Simulation summary

Within Boltzmann equation in r2SCAN+rVV10, the cadmium phosphide CdP4 (space group P21/c) (temperature: 300) is found to have a mean lattice thermal conductivity in r2SCAN with dispersion forces at 300 K of 1.23 W/(m K), a lattice thermal conductivity in its worst direction at 300 K by the Boltzmann equation in r2SCAN of 0.82 W/(m K), a ratio of the best direction's lattice thermal conductivity to the worst's at 300 K by the Boltzmann equation in r2SCAN of 1.86, a mean width of the phonons, as a share of their frequency, at 300 K by the Boltzmann equation in r2SCAN of 5.2 % and a share of the lattice thermal conductivity that is tunnelling between modes at 300 K by the Boltzmann equation in r2SCAN of 11 %.